First-principles data

LDA gives Rb2NaAs [P6_3/mmc, hexagonal] a computed Eg of 0.00 eV.
HSE06 gives the (11-20) facet of ScPt2Zn [P6_3/mmc, hexagonal] (thickness t = 10.6 Å) a computed Eg of 0.00 eV.
GAM predicts that VSn2O6 [C2/m, monoclinic] (remark: doubtful: the gap is so narrow that the bands may be crossed or inverted) has a computed Eg of 0.14 eV.
GW (G₀W₀@r2SCAN) predicts that the (11-20) surface of ZrHgS2 [R-3m] (5.4 Å film) has a computed Eg of 2.81 eV.
HLE17 predicts that a thin (001)-oriented layer of ScZr8 (thickness ≈ 9 Å) has a computed Eg of 0.00 eV.
HSE06 gives the (0001) facet of hexagonal CrSi2 (thickness t = 10.5 Å) a computed Eg of 0.31 eV. Experimentally, bulk CrSi2 (C40, P6222) has a band gap of 0.35 eV (thermal gap, resistivity and Hall effect).
PBEsol gives RhCo2Ni2Al5 [P4/mmm, tetragonal] a computed Eg of 0.00 eV.
HSE06 predicts that AlZrTe [P4/nmm, tetragonal] has a computed Eg of 0.00 eV.